Ga<sub>4</sub>PBi<sub>2</sub>Sb (I-42m), at 0.5 gigapascals
functional: DFT (PBE)
mean atomic volume: 29.2 Å^3/atom

Ti<sub>5</sub>Cr<sub>2</sub>N<sub>7</sub> (C2/m), ordering with C2/m symmetry, 33% of pairs unlike
functional: DFT (PBEsol)
mean atomic volume: 9.0 Å^3/atom

Co<sub>4</sub>NiSi<sub>10</sub> (C2/m), uniaxially strained by -1.2% along [010]
functional: DFT (PBE)
mean atomic volume: 12.8 Å^3/atom

PtCu<sub>3</sub>Al<sub>8</sub> (C222)
functional: DFT (PBEsol)
mean atomic volume: 14.9 Å^3/atom